Simulation summary

With r2SCAN, we obtain for a Cd-for-Bi substitution (Cd_Bi) in A15 Nb3Bi (substituted fraction x = 1/8) a substitution energy E_sub of 1.1 eV.